1. ZnZrF6 (zinc zirconium fluoride) (space group R-3): HSE06 volume 16 Å³ per atom
2. Au5CoNi2 (space group I4/mmm): LDA (remark: doubtful: it includes the strain energy of another functional's geometry) energy of formation 0.2 eV per atom